Computed values

PET-OMat-S (machine-learned potential) gives Zr3Ti2VCu2 in C2 (remark: without LO-TO splitting) an ω_max(Γ) of 262 cm^-1.